Simulation summary

powellite (calcium molybdenum oxide), Ta_{Mo}, 1 in 8 by r2SCAN+D3(BJ)-ATM => total spin magnetic moment of the cell 1 Bohr magnetons, maximum local spin moment 0.140 Bohr magnetons
Sr₂OPo (P4/nmm), Va_{O}⁰, 32-atom cell by MVS (remark: doubtful) => total spin magnetic moment of the cell 0.191 Bohr magnetons, maximum local spin moment 0.007 Bohr magnetons
Ga6P5Sb (P3m1), neutral Sb vacancy, 48-atom cell by BEEF-vdW (remark: doubtful) => total spin magnetic moment of the cell 0.999 Bohr magnetons, maximum local spin moment 0.102 Bohr magnetons
In₂GaAlAs₄ (I4̄2m), Pb_{Ga}, 1 in 5 by B3LYP (remark: doubtful) => total spin magnetic moment of the cell 1 Bohr magnetons